Computed values

formula; symmetry; case; functional; remark; result
NH₃* → NH₂* + H* on Ru(101̄5) with 1.2 2,3-dimethylbutadiene molecules per nm² preadsorbed; -; 1.69 nm² cell, dmbd: 2,3-dimethylbutadiene; optB88-vdW//rev-vdW-DF2; "the same calculation in rev-vdW-DF2 missed its lab check on clean surfaces' barriers; the clean surface's cell may differ in width"; transition-state energy relative to that on the clean surface, both referenced to the gas phase 0.03 eV
diamond cubic Si; Fd-3m; Sn on Si's site next to interstitial Ni, net spin 1 μB at charge +1 and 0 μB at charge 0; HSE06; "the pair isn't bound at some charges; such values missed their lab check"; spectral width of the emission at T = 0 K (e⁻ capture, initial q = +1) 0.09 eV
cubic MgZn₇Se₈; F4̄3m; Er atom occupying a Mg lattice site (ErMg), ordered alloy, under the most favorable growth conditions for the defect, Δμ_Er = -2.82 eV and Δμ_Mg = -1.24 eV relative to the elemental phases; r²SCAN with HSE06 band edges + a hydrogenic model with r²SCAN's band mass; "the guest's 4f shell is frozen; not checked against measurements"; formation energy (charge 0, Fermi level at VBM) 2.09 eV
transition state for the gas-phase silylation reaction In(CH₃)₃ + Si₂Cl₆ → In(SiCl₃)(CH₃)₂ + SiCl₃CH₃; -; singlet PES, step 1/2; ωB97X-D3(BJ); -; "scissile In–C bond distance 2.27 angstrom; In-C Mayer bond order (bond broken by the reaction) 0.65; length of the silicon–silicon bond that breaks during the reaction 2.34 angstrom; Mayer bond order of the Si-Si bond cleaved in the reaction 0.90; r(In–Si) for the bond made in the reaction 3.52 angstrom; indium-silicon bond order from Mayer analysis for the bond that the reaction forms 0.00"
Si2N2O; Cmc21; F on O's site next to F on O's site, charge -1, spin 1/2, about Cs symmetry, nucleus: Si with 3 N at 1.77 to 1.80 Å and 2 F at 1.89 to 1.91 Å, with the most spin, mean of 2 alike; DD-PBE0 on HSE06 geometries; "this charge is never the stable one; the isotropic part lacks core polarization"; "²⁹Si isotropic hf coupling (Axx + Ayy + Azz)/3 -290 MHz; A_dip(²⁹Si) (A∥ = A_iso + 2A_dip) -24.6 MHz"
a-In–Ga–Zn–O with cation ratio In:Ga:Zn = 5:1:3; -; "O atom (neighbours Ga at 1.82 Å (which has 4 O), In at 2.11 Å (6 O), In at 2.30 Å (5 O); 3.31 Å from the defect) at an O vacancy holding one H (charge +1; as H on metal; the missing O was bonded to 4 In; nearest metals In at 2.0 Å, In at 2.0 Å, In at 2.3 Å, In at 3.6 Å and In at 3.6 Å)"; LAK on r²SCAN geometries; "such values missed their lab check; a learned potential made the glass"; "C_Q(¹⁷O) 5.31 MHz; quadrupole asymmetry parameter η 0.62"
clean InP(110); -; reaction ZnEt2 → ZnEt* + Et* (dissociative adsorption), lateral cell area of 1.47 nm²; ωB97M-V//r²SCAN+rVV10; not checked against measurements; "adsorption energy before reaction (negative if bound) -1.16 eV; reaction energy with the separated reactants as the zero of energy, to the product -1.49 eV; best-site reaction energy, separated reactants to product (best of the sites found) -1.58 eV"
B4 zinc(II) oxide; -; Cu atom occupying a Zn lattice site next to a Li atom occupying a Zn lattice site (CuZn–LiZn), charge 0, spin 1, about Cs symmetry, nucleus: Cu with 4 O at 1.85 to 1.92 Å, part of the defect and with the most spin; HSE06; "transition-metal guests' couplings missed their lab check; much of the isotropic part may be the PAW potential's error; the orbital term is left out, and may be large"; "smallest-magnitude principal value of the ⁶³Cu hyperfine tensor -213 MHz; principal copper-63 hyperfine component of intermediate magnitude -254 MHz; largest-magnitude principal value of the ⁶³Cu hyperfine tensor -360 MHz; core-polarization contribution to the isotropic hyperfine coupling constant of ⁶³Cu -149 MHz"